Task: estimate the SCAN+rVV10 result for TaReS₃Te (No. 156).
Answer: V/N 19 Å³/atom

Task: estimate the DFT-PBEsol result for ScNbRu₄ (No. 216).
Answer: calculated band gap 0.0 eV

Task: estimate the AM05 result for Sc₄NO₃ (No. 221).
Answer: V/N 11 Å³/atom

Q: What does evGW0@PBEsol give for Sc₂S₂Te (No. 71) (biaxially strained by +1.5% in the (100) plane)?
A: The calculated direct gap Eg,dir is 2.703 eV.